DFT results

RPBE//rev-vdW-DF2 predicts that the reaction Mo((CH3)3CN)2Cl2(g) + 3/4 (CH3)2NNH2(g) → Mo(s) + 5/2 CH3C(CH3)NH(g) + 3/4 CH3NCH2(g) + 1/4 CH3CN(g) + 2 HCl(g) (remark: this method missed its lab check, putting depositions too far uphill) has a ΔE$_{elec}$ of reaction of 2.29 eV, a Δ$_{r}$G at 200 °C, p$_{i}$ = 1 bar for every gas of -0.99 eV, a Δ$_{r}$G at 300 °C, p$_{i}$ = 1 bar for every gas of -1.59 eV and a Δ$_{r}$G at 400 °C, p$_{i}$ = 1 bar for every gas of -2.19 eV.
rev-vdW-DF2 gives the reaction Ru(cod)(CO)3(g) + 11 O2(g) → Ru(s) + 8 CO2(g) + 3 CO(g) + 6 H2O(g) (cod: 1,5-cyclooctadiene) (remark: this method missed its lab check, putting depositions too far uphill) a ΔE$_{elec}$ of reaction of -43.11 eV, a Δ$_{r}$G at 200 °C, p$_{i}$ = 1 bar for every gas of -46.47 eV, a Δ$_{r}$G at 300 °C, p$_{i}$ = 1 bar for every gas of -47.18 eV and a Δ$_{r}$G at 400 °C, p$_{i}$ = 1 bar for every gas of -47.89 eV.